{"formula": "o-HfO2", "sg": "Pca2_1", "case": "Ta-H pair (Ta_Hf–H_i), charge -3, spin 1/2, about C1 symmetry, nucleus: O with 3 Hf at 2.04 to 2.61 Å and 1 Ta at 2.11 Å, 2.11 Å from the atom with the most spin", "xc": "DD-PBE0 on HSE06 geometries", "remark": "the electron may be partly the host's own", "isotropic hyperfine interaction with the oxygen-17 nucleus [MHz]": -0.35, "¹⁷O dipolar hyperfine coupling T (A∥ = a_iso + 2T) [MHz]": -4.75, "integrated spin magnetization in the atom's Voronoi volume [electrons]": 0.041}
{"formula": "monoclinic ZrO2", "case": "Nb-vacancy pair (NbZr–VO), charge 0, spin 1/2, on the O site with 4 Zr at a mean 2.21 Å, about C1 symmetry, nucleus: O with 1 Nb at 2.04 Å and 2 Zr at 2.07 to 2.14 Å, 2.04 Å from the atom with the most spin", "xc": "PBEsol on HSE06 geometries", "isotropic hyperfine interaction with the oxygen-17 nucleus [MHz]": 2.98, "¹⁷O dipolar hyperfine coupling T (A∥ = a_iso + 2T) [MHz]": -4.27, "integrated spin magnetization in the atom's Voronoi volume [electrons]": 0.047}
{"formula": "α-Al2O3", "sg": "R-3c", "case": "La on Al's site next to a vacancy of O, charge +1, spin 1/2, about C1 symmetry, nucleus: O with 4 Al at 1.92 to 2.00 Å, 4.25 Å from the atom with the most spin", "xc": "DFT-HSE06", "isotropic hyperfine interaction with the oxygen-17 nucleus [MHz]": -17.8, "¹⁷O dipolar hyperfine coupling T (A∥ = a_iso + 2T) [MHz]": -2.86, "¹⁷O quadrupole coupling constant [MHz]": 2.94, "quadrupole asymmetry parameter": 0.27, "integrated spin magnetization in the atom's Voronoi volume [electrons]": 0.023, "integrated s spin density inside the atomic PAW sphere [electrons]": 0.002}
{"formula": "HfZrO4", "sg": "Pc", "case": "La-Ta pair (LaZr–TaHf), polar orthorhombic phase, Hf and Zr in alternate (001) planes, charge +1, spin 1/2, about C1 symmetry, nucleus: O with 1 O at 2.07 Å, 1 Hf at 2.08 Å, 1 Zr at 2.12 Å and 1 La at 2.32 Å, with the most spin", "xc": "DD-PBE0 on HSE06 geometries", "remark": "a lower, rearranged state exists", "isotropic hyperfine interaction with the oxygen-17 nucleus [MHz]": -55.7, "¹⁷O dipolar hyperfine coupling T (A∥ = a_iso + 2T) [MHz]": -84.9, "¹⁷O quadrupole coupling constant [MHz]": -8.80, "integrated spin magnetization in the atom's Voronoi volume [electrons]": 0.517}